Ho3N2Se(10-10) surface [P63/mmc] was studied in DFT-r2SCAN, where its WF equals 2.4 eV.
ZrWMo(013) surface [Imma] was studied in DFT-r2SCAN, where its WF equals 3.9 eV.